## CuO2Sn (P4mm), 2D slab, 3 layers thick
DFT-LDA results
remark: doubtful
work function Φ: 4.93 eV